Simulation summary

We ran DFT (r2SCAN) on MnRuAl2 (Fm-3m) and found that its volume is 14 Å³/atom.

When MgBeSc2O5 (P2/m) is calculated with DFT (PBE), the volume is 11 Å³/atom.

We ran DFT (r2SCAN) on Lu2Co9Ge8 (P6/mmm) and found that its volume is 13 Å³/atom.

When Cs2O3(ClO4) (Amm2) is calculated with DFT (r2SCAN), the volume is 20 Å³/atom.